DFT results

Ga5PAs2Sb2 (Imm2) | r2SCAN meta-GGA (remark: without LO-TO splitting) | top optical phonon 336 cm⁻¹
SnInZn₆ (P6̄m2, hexagonal) | MACE-MPA-0 (machine-learned potential) (remark: without LO-TO splitting) | top optical phonon 173 cm⁻¹
Ga₂SrO₄ (Pnma, orthorhombic) | r2SCAN+D3(BJ)-ATM (remark: without LO-TO splitting) | top optical phonon 641 cm⁻¹
Ga₂ZnPt₂ (P3̄m1, trigonal) | DFT (PBEsol) (remark: without LO-TO splitting) | top optical phonon 223 cm⁻¹